DFT results

GW (G0W0@PBEsol) run on GeSeTe (I2_12_12_1) finished: computed lowest direct band-gap energy E_dir = 1.787 eV
HSE06 run on CdAl2O4 (Imma), keeping the CdFe2O4 lattice finished: computed lowest direct band-gap energy E_dir = 3.233 eV, Hill shear modulus = 71.60 GPa, VRH-averaged elastic modulus E = 180.2 GPa, Poisson's ratio (Hill) = 0.259, vL (polycrystal) = 6.846 km/s, transverse wave speed cT in a polycrystalline solid = 3.906 km/s
HSE06 run on ordered In0.2Ga0.4Al0.4P (I-4m2), -4.5% biaxial (001) strain at constant perpendicular cell length finished: computed lowest direct band-gap energy E_dir = 2.010 eV
sX-LDA run on CsKLaBiS4 (P2/m), keeping the CsKLaBiSe4 lattice finished: computed lowest direct band-gap energy E_dir = 2.257 eV
DD-r2SCANH run on HgZn5S4Te2 (R3) finished: computed lowest direct band-gap energy E_dir = 1.785 eV
HSE06 run on cubic perovskite BaTiO3 finished: computed lowest direct band-gap energy E_dir = 3.267 eV; vs experiment: band gap 3.41 eV (thermal gap from high-temperature equilibrium conductivity (above 600 C), conductivity minimum vs PO2)
PBEsol run on B3 AlAs finished: computed lowest direct band-gap energy E_dir = 1.905 eV; vs experiment: smallest direct gap 2.95 eV (cubic)
PBEsol+D3(BJ) run on Ag2In2STe3 (C2), at 6 GPa finished: computed lowest direct band-gap energy E_dir = 0.493 eV
HSE06 run on AgInSe2 (P4_2/m), uniaxially strained by -0.5% along [100] finished: computed lowest direct band-gap energy E_dir = 3.549 eV, hole effective mass (harmonic mean over directions) = 1.063 m₀, energy difference ΔE with respect to the unstrained lattice = 0.051 meV atom⁻¹, uniaxial normal stress (compression negative) = -0.036 GPa; vs experiment: unstrained AgInSe2 (chalcopyrite, I-42d): band gap 1.24 eV (direct)
PBEsol run on KCu2PSe4 (I222) (remark: doubtful: the gap is so narrow that the bands may be crossed or inverted) finished: computed lowest direct band-gap energy E_dir = 0.062 eV
HSE12 run on Ga2TeSe2 (P1) finished: computed lowest direct band-gap energy E_dir = 2.318 eV
rVV10 run on C12H12S4 (P2_1/c), 2 GPa finished: computed lowest direct band-gap energy E_dir = 1.146 eV
HSE06+D3(BJ) run on C8H4As2 (P2_1/c), 1.5 GPa (remark: doubtful: it relaxed to a cell whose proportions differ from the given one's by over 8%) finished: computed lowest direct band-gap energy E_dir = 1.418 eV
HSE03 run on AgAlTiSe4 (I-4) finished: computed lowest direct band-gap energy E_dir = 2.131 eV
HSE06 run on NaBe4P3 (R-3m) finished: computed lowest direct band-gap energy E_dir = 2.817 eV
r2SCAN run on zinc-blende CdS (F-43m), uniaxially strained by +2% along [110] finished: computed lowest direct band-gap energy E_dir = 1.479 eV; vs experiment: unstrained CdS (zincblende, F-43m): band gap 2.4 eV (300 K, direct)
SCAN0 run on n-butane (C4H10), -3.6% isotropic strain within the (001) plane finished: computed lowest direct band-gap energy E_dir = 9.515 eV
SCAN run on InSbS2 (R3m) finished: computed lowest direct band-gap energy E_dir = 0.765 eV
optB86b-vdW run on ordered GeS0.2Te0.8 (C2/m) finished: computed lowest direct band-gap energy E_dir = 0.337 eV
mBEEF run on 6H-ZnS (P6_3mc) finished: computed lowest direct band-gap energy E_dir = 2.958 eV; vs experiment: band gap 3.84 eV (6H)
evGW0@r2SCAN run on ordered Ge1.5Si1.5N4 (R3), -1.5% isotropic strain within the (0001) plane finished: computed lowest direct band-gap energy E_dir = 5.479 eV
SCAN0 run on SrInAlS4 (P4/nbm) finished: computed lowest direct band-gap energy E_dir = 4.583 eV
GW (G0W0@r2SCAN) run on BaZnAsF (P4/nmm) finished: computed lowest direct band-gap energy E_dir = 1.162 eV
HSE06 run on NiSiS (Pca2_1), keeping the PtSiS lattice finished: computed lowest direct band-gap energy E_dir = 1.166 eV, hole effective mass (harmonic mean over directions) = 0.372 m₀